First-principles data

1. ZrTa14W [Cmmm, #65]: r²SCAN average Bader charge of Zr 0.96 e, average Bader charge of Ta 0.01 e, average Bader charge of W -1.06 e
2. ordered TiRhCuIn0.5Al0.5 [P-4m2, #115]: r²SCAN G-modulus 49.3 GPa, Young modulus 135 GPa, Poisson coefficient 0.37, mass density 8.12 g/cc, inverse volume compressibility 168 GPa, A_U 1.8
3. Ba2Ga7Si [P-4m2, #115]: r²SCAN absorptive part of the interband relative permittivity at 3 eV 18, absorptive part of the interband relative permittivity at 5 eV 5.7
4. Cs2Sc2ZrS6 [C2/m]: r2SCAN+rVV10 C44 19.0 GPa, C55 17.8 GPa, C66 33.4 GPa, C15 -7.6 GPa, C25 8.3 GPa, C35 -0.1 GPa
5. Tl(HF)2(AsF6) [C2/m]: r2SCAN shifted to the HSE06 gap direct absorption onset at α = 1 μm⁻¹ 6.78 eV, calculated absorption onset relative to the band gap 0.47 eV, direct absorption onset at α = 10 μm⁻¹ 6.91 eV, α at 589 nm (direct transitions only) 0.00 per μm, ideal solar conversion efficiency of a 0.5 micron thick PV cell without phonon-assisted absorption 0.0 %
6. Ti13Ni2 [P-1, #2]: r²SCAN ρλ along the worst axis 27.4 ×10⁻¹⁶ Ω m²
7. C28H12F4N4O2S2 [P-1]: r2SCAN+rVV10 electron effective mass along a 0.66 m0, electron effective mass in a direction tilted 5 degrees from the c axis 22 m0
8. Na3Cu(NO3)(P2O7)·3H2O [P21/m, #11]: r²SCAN C44 22.1 GPa, C55 15.6 GPa, C66 13.8 GPa, C15 8.5 GPa, C25 -3.7 GPa, C35 2.2 GPa
9. LiErSn [P63mc]: r²SCAN average Bader charge of Li 0.84 e, average Bader charge of Er 1.46 e, average Bader charge of Sn -2.30 e
10. Na4SrBr6 [Cmcm, #63]: r2SCAN+rVV10 average Bader charge of Na 0.87 e, average Bader charge of Sr 1.61 e, average Bader charge of Br -0.85 e
11. Ag5AuTe4 [C2/m]: r2SCAN+rVV10 real dielectric function ε_1(633 nm) 8.6, imaginary part of the dielectric function at 633 nm 13
12. BaSrCa2Cu [P4/mmm, #123]: r²SCAN total magnetic moment per atom 0.03 Bohr magnetons per atom
13. Ho3Au3Sb4 [I-43d]: r²SCAN average QTAIM atomic volume of Ho 16.9 Å^3, average QTAIM atomic volume of Au 24.8 Å^3, average QTAIM atomic volume of Sb 28.5 Å^3
14. SnV2O6 [P-31m]: r²SCAN total magnetic moment per atom 0.22 Bohr magnetons per atom
15. Sr4AgAuN [Cmcm, #63]: r²SCAN Drude plasma frequency 2.63 eV, RMS Fermi velocity 4.29 ×10⁵ m/s, ρλ 33.1 ×10⁻¹⁶ Ω m², smallest principal plasma frequency 2.31 eV, maximum plasma energy ħω_p 2.83 eV, product of bulk resistivity and mean free path (ρ_0λ) along the optimal axis 31.0 ×10⁻¹⁶ Ω m²
16. Ti4Ni2Al5 [P2/m]: r²SCAN absorptive part of the interband relative permittivity at 3 eV 14, absorptive part of the interband relative permittivity at 5 eV 12
17. Ba2PtSn3 [Fmmm]: r²SCAN ρλ along the worst axis 76.4 ×10⁻¹⁶ Ω m²
18. Ca2PdBi2 [C2/m, #12]: HSE calculated E_g 0.00 eV
19. BaNb2F12 [P1, #1]: HSE calculated E_g 6.93 eV
20. Rb2BiPaO6 [Fm-3m, #225]: r²SCAN electric field gradient (EFG) V_zz at rubidium nuclei 0.00 ×10²¹ V/m², electric field gradient (EFG) V_zz at bismuth nuclei 0.00 ×10²¹ V/m², electric field gradient (EFG) V_zz at protactinium nuclei 0.00 ×10²¹ V/m², electric field gradient (EFG) V_zz at oxygen nuclei 10.1 ×10²¹ V/m², O quadrupolar asymmetry parameter η_Q 0.00, absolute value of eQV_zz/h at the oxygen nucleus 6.25 MHz
21. AgFeF4 [Cmcm, #63]: HSE largest unsigned sphere-projected magnetic moment among iron sites 4.07 Bohr magnetons, largest unsigned sphere-projected magnetic moment among fluorine sites 0.11 Bohr magnetons
22. Cs2CrUO6(IO3)2 [P21/c, #14]: r²SCAN electric field gradient (EFG) V_zz at chromium nuclei -1.31 ×10²¹ V/m², Cr quadrupolar asymmetry parameter η_Q 0.49, absolute value of eQV_zz/h at the chromium nucleus 4.74 MHz, highest-frequency Cr NQR line 2.46 MHz, electric field gradient (EFG) V_zz at uranium nuclei 90.0 ×10²¹ V/m², U quadrupolar asymmetry parameter η_Q 0.32
23. YRu2GeSi [I4mm]: r²SCAN electric field gradient (EFG) V_zz at yttrium nuclei -9.41 ×10²¹ V/m², Y quadrupolar asymmetry parameter η_Q 0.00, electric field gradient (EFG) V_zz at ruthenium nuclei 5.49 ×10²¹ V/m², Ru quadrupolar asymmetry parameter η_Q 0.42, absolute value of eQV_zz/h at the ruthenium nucleus 61.1 MHz, highest-frequency Ru NQR line 17.7 MHz
24. BaIn2HfF8 [P2/m, #10]: r²SCAN Hf–F nearest-neighbor distance 1.99 Å, In–F nearest-neighbor distance 2.56 Å, Ba–F nearest-neighbor distance 2.64 Å